DFT-PBE predicts that a (11-20) slab of ordered GaAs0.8Sb0.2 (R3m, No. 160) (4.1 Å film) has an electron affinity of 3.8 eV.